Calculated properties

At the SCAN level, MgCdZnSe$_3$ (space group P3m1) shows an electron band mass of 0.13 m_0.
According to r2SCAN+D3(BJ), Ba$_2$Mg$_2$O$_2$SeTe (space group P3m1) has an electron band mass of 0.30 m_0.